Computed values

## Cu (111), bare, inhibitor layer of 3-hexyne (bound by hexyne → C6H9* + ½ H2), 1.48 nm² surface unit cell
RPBE//r2SCAN+rVV10 results
remark: r2SCAN+rVV10 missed its lab check on layers' densities and losses
ΔE per molecule added, θ = 0 → 0.7 nm⁻²: 0.91 eV
ΔE per molecule added, θ = 0.7 → 1.3 nm⁻²: 1.15 eV
ΔE per molecule added, θ = 1.3 → 2 nm⁻²: 1.15 eV
ΔE per molecule added, θ = 2 → 2.7 nm⁻²: 1.93 eV
ΔE per molecule added, θ = 2.7 → 3.4 nm⁻²: 2.33 eV